Simulation summary

Q: What does LAK on r2SCAN geometries give for an O atom (bonded to 2 Ga and 1 Zn at 1.83 to 2.01 Å) in amorphous In-Ga-Zn-O (In:Ga:Zn = 1:2:1) (defect-free, quenched sample 8) (remark: such values missed their lab check; a learned potential made the glass)?
A: The ¹⁷O C_Q is 5.22 MHz.

Task: estimate the r²SCAN result for an O atom (of a hydroxyl; neighbours Zn at 2.02 Å (which has 4 O), Zn at 2.10 Å (4 O), Zn at 2.10 Å (4 O); H at 0.968 Å; 0.97 Å from the defect) at an O vacancy holding two H (charge +2; as one H on metal and a hydroxyl; the missing O was bonded to 1 Ga and 3 Zn; nearest metals Ga at 1.8 Å, Zn at 1.9 Å, Zn at 2.5 Å, Ga at 3.2 Å and Zn at 3.2 Å) in amorphous Ga-Zn oxide (Ga:Zn = 1:5) (remark: such values missed their lab check; a learned potential made the glass).
Answer: ¹⁷O C_Q -6.77 MHz and asymmetry parameter of the nuclear quadrupole interaction 0.40

Task: estimate the HSE06 ΔSCF on r2SCAN+rVV10 geometries result for an O atom (bonded to C and Si) of intact adsorbed SiPh(OMe)3 on a-Al2O3 functionalized with OH at 7.2 groups/nm² (coverage 0.45 per nm²) (remark: its lab check passed, but had no case like this; one small patch, and a learned potential made the glass; the surface is metastable, as it has a lower form).
Answer: O 1s binding energy (referenced to the vacuum level of the adsorbate-free surface, calibrated to one measured line) 537.96 eV and O 1s relative binding energy (substrate line set to zero) 1.97 eV

Task: estimate the r2SCAN-D4//ωB97X-D3(BJ) result for the reactant complex of the gas-phase abstraction Ir(EtCp)(CO)2 + NH2 → Ir(cyclo[C(CH2CH2)CHCHCHCH])(CO)2 + NH3 (doublet) (remark: not checked against measurements).
Answer: enthalpy change from the free reactants at 298 K -15.4 kJ/mol

Task: estimate the LC-ωPBE-D3(BJ)/SMD//B3LYP-D4 with no outer waters and a literature proton hydration energy result for the one-electron reductive loss of H2O from aqueous [WO2F(OH)(H2O)2] giving [WOF(OH)3]⁻ (remark: the same calculation in ωB97M-V/SMD missed its lab check; the method's mean absolute error on like measurements is 0.44 V).
Answer: standard-state reduction potential referenced to SHE -0.47 V

Task: estimate the r2SCAN ΔSCF on r2SCAN+rVV10 geometries result for a surface Hf atom (bonded to 4 O, and to N of the adsorbate; 0.8 Å below the adsorbate-free surface's top heavy atom) beside intact adsorbed HfCp(NMe2)3 on bare m-HfO2(001) surface (coverage 0.95 per nm²) (remark: its lab check passed, but had no case like this; the surface is metastable, as it has a lower form; partly dissociated, with a bond stretched by over 18%; a bond of the surface opens; less sure for a transition metal in a compound).
Answer: initial-state contribution to the Hf 4f7/2 core-level shift relative to the substrate peak -0.18 eV

Task: estimate the HSE06 on r2SCAN geometries result for an O atom (bonded to 2 In and 1 Ga; 3.81 Å from the defect) at interstitial H (charge -1; as H on metal; nearest metals Ga at 1.6 Å, In at 2.1 Å, Ga at 3.0 Å, Ga at 3.1 Å and Ga at 3.4 Å) in amorphous In-Ga-O with In:Ga = 2:1 (remark: such values missed their lab check; a learned potential made the glass; usually not the lowest form at this charge).
Answer: ¹⁷O C_Q 6.39 MHz

Q: What does DD-PBE0 on HSE06 geometries give for Li on Zn's site next to S on O's site in wurtzite ZnO (P63mc) (charge 0, spin 1/2, about Cs symmetry, nucleus: Zn with 3 O at 1.94 to 1.95 Å and 1 S at 2.28 Å, 2.28 Å from the atom with the most spin, mean of 2 alike) (remark: this charge is never the stable one)?
A: The eQV_zz/h (⁶⁷Zn) is 17.4 MHz and the Voronoi spin population of the atom is 0.013 electrons.

Task: estimate the RPBE//rev-vdW-DF2 result for the reaction Al(CH3)2Cl* → Al(CH3)Cl* + CH3* on Al/Ni-terminated NiAl(110) precovered with 2.4 acac per nm² (1.64 nm² cell, acac: acetylacetonate) (remark: the saddle has no imaginary mode on a rigid slab).
Answer: apparent activation energy relative to the gas-phase reactant 1.27 eV

Q: What does LDA give for rs-GaN with 6.25 cation% Mg and 2.08 cation% Mo (stress-free, one quasi-random Ga44Mg3MoN48 cell) (remark: not checked against measurements)?
A: The lattice parameter a is 4.195 Å.

Task: estimate the HSE06 result for a defect pair of fluorine at the oxygen position and scandium at the hafnium position in ZrHfO4 (Pc, monoclinic) (an ordered alloy, in its lowest form at each charge) (remark: not checked against measurements).
Answer: defect relaxation volume for q = 0 0.4 Å³, strain derivative of the formation energy in charge state 0 under tensile biaxial strain in the (001) plane 7 meV/% and slope of defect formation energy vs. axial tensile strain, uniaxial stress in the [100] direction, q = 0 2 meV/%

Task: estimate the DD-r2SCAN result for a defect pair of lithium at the zinc position and tin at the gallium position in ZnGaInO4 (P2/m, monoclinic) (with its cations ordered, net spin 1 μB at charge +1 and 0 μB at charge 0) (remark: such barriers missed their lab check, and real ones can be far lower).
Answer: classical thermal barrier for electron capture from the 1D configuration-coordinate model, starting charge state +1 0.65 eV

Q: What does rev-vdW-DF2 give for W(CH3)(CH) adsorbed on the W (110) facet (remark: this method missed its lab check)?
A: The E_f [reference phases: W(s), CH4(g), H2(g)] is 1.15 eV.

Q: What does RPBE//rev-vdW-DF2 give for the dissociation of adsorbed CH3CHCHC into adsorbed CH3CCHC and H on the Co/Si-terminated CoSi2(110) surface (remark: not checked against measurements)?
A: The ΔEr (each adsorbed species calculated separately) is 0.29 eV.

Q: What does HSE06 on r2SCAN geometries give for N substituting for P at the In core of a 90° Shockley partial in InP (F-43m, cubic) (Burgers vector 1/6⟨112⟩, line along ⟨110⟩, glide plane (111), core structure: glide set, with the double-period reconstruction, one defect per 16.7 Å of line) (remark: the same calculation in r2SCAN missed its lab check in Si)?
A: The defect–dislocation interaction energy, attraction counted as positive, Fermi energy 0.82 eV above the valence band edge is 0.48 eV and the defect–dislocation interaction energy, attraction counted as positive, Fermi energy 1.35 eV above the valence band edge is 0.47 eV.

Task: estimate the LAK on r2SCAN geometries result for a Zn atom (bonded to 4 O at 1.94 to 2.11 Å) in amorphous Ga-Zn-O with Ga:Zn = 1:1 (defect-free, quenched sample 6) (remark: such values missed their lab check; a learned potential made the glass; the sign means little, as η is near 1).
Answer: QCC C_Q for Zn-67 -21.1 MHz

Q: What does r2SCAN-D4//ωB97X-D3(BJ) give for the gas-phase dissociative ionization e⁻ + Y(NMe2)3 → Y(NMe2)2 + NMe2⁺ (rearranged) + 2 e⁻ (remark: not checked against measurements)?
A: The thermodynamic threshold energy at 0 K is 9.26 eV.

Task: estimate the DD-r2SCAN result for a defect pair of a germanium substitutional and carbon in an interstitial position in Si-I (net spin 0 μB at charge 0 and 1 μB at charge -1).
Answer: ε(-/0) − Ev 0.95 eV and Ec − ε(-/0) 0.20 eV

Task: estimate the rev-vdW-DF2 result for SiH(CH3)3 on (CH3)3CN-precovered Mo(110) (2.9 (CH3)3CN/nm²) (1.75 nm² cell).
Answer: C–Si bond length in the adsorbate 1.88 Å and Si–H bond length in the adsorbate 1.50 Å

Task: estimate the r2SCAN ΔSCF on HSE06 geometries result for an N atom (bonded to 1 Si at 1.76 Å and 3 Ga at 1.93 to 2.00 Å; 2.0 Å from the defect's centre; 0.9 Å into the GaN from the interface) at a Ga dangling bond (backed by three N) (charge 0; spin moment 1 μB; 0.7 Å into the GaN from the interface) in a stack of SiO2/GaN(1-100) (remark: atoms' shifts narrowly missed their lab check; one small model of the interface; the mean of any spin-split line).
Answer: EB(N 1s, with defect) − EB(N 1s, same atom without defect) -0.05 eV

Task: estimate the r²SCAN result for antimony at the zinc position in zincblende ZnTe (net spin 1 μB at charge +2 and 0 μB at charge +1) (remark: one charge would lose its carrier to a band; such energies were too low in their lab check).
Answer: vertical PL energy, conduction band electron captured by the defect at q = +2 1.77 eV

Q: What does PBEsol + non-self-consistent spin-orbit coupling on rescaled r2SCAN geometries give for an unsupported Ø 0.87 nm nanowire with [111] axial orientation, made of OsSi (Pm-3m, cubic) (24 atoms per repeat, as Os12Si12, 300 K, current along the wire) (remark: not checked against measurements)?
A: The G_ball is 5.91 G₀, the ballistic conductance per unit cross-sectional area is 0.766 ×10¹⁵ S/m², the bulk-normalized ballistic conductance per area is 2.23 and the conductivity relative to bulk at the same constant relaxation time is 0.746.

Task: estimate the B3LYP-D4/C-PCM result for Si–Si bond cleavage in the silicon cluster model SiHF2-SiH3 by HF2⁻ in the presence of NH4⁺ in aqueous solution (3 further explicit waters, etchant at 1 mol/L, its parts already together, associative path) (remark: this method missed its lab check).
Answer: ΔG(lower → upper point) at T = 25 °C using the barrier-determining pair from ωB97M-V 86.9 kJ/mol

Task: estimate the ωB97M-V//r2SCAN+rVV10 result for the reaction O-H* + TaCl5 → O-TaCl4* + HCl (first ligand exchange) on hydroxylated hexagonal La2O3(0001), with 10.0 OH per nm² (1.20 nm² cell) (remark: not checked against measurements).
Answer: energy of the separated products relative to the separated reactants -2.44 eV, E(adsorbed products) − E(separated reactants), before desorption -2.72 eV and energy required to desorb the gaseous product 0.28 eV